Compound; Symmetry; System; Method; Remark; Result
α-Al2O3; R-3c; Ca on Al's site next to La on Al's site, charge 0, spin 1/2, about C1 symmetry, nucleus: O with 4 Al at 1.84 to 1.98 Å, 2.74 Å from the atom with the most spin; HSE; -; "isotropic hyperfine parameter a for ¹⁷O -3.55 MHz; anisotropic part b of the ¹⁷O hyperfine interaction (A∥ = a_iso + 2b) -3.70 MHz; ¹⁷O quadrupole coupling constant 2.28 MHz; nuclear quadrupole coupling asymmetry η 0.37; atomic spin population (Voronoi partitioning) 0.019 electrons; PAW-sphere s spin population of the atom 0.001 electrons"
rutile TiO2; P42/mnm; Cr on Ti's site, charge 0, spin 1, about C2 symmetry, nucleus: O with 2 Ti at 1.90 to 1.91 Å and 1 Cr at 2.08 Å, 2.08 Å from the atom with the most spin; r²SCAN on HSE06 geometries; in a test radical the isotropic part was over 25% off the all-electron value; "isotropic hyperfine parameter a for ¹⁷O 0.94 MHz; anisotropic part b of the ¹⁷O hyperfine interaction (A∥ = a_iso + 2b) 0.65 MHz"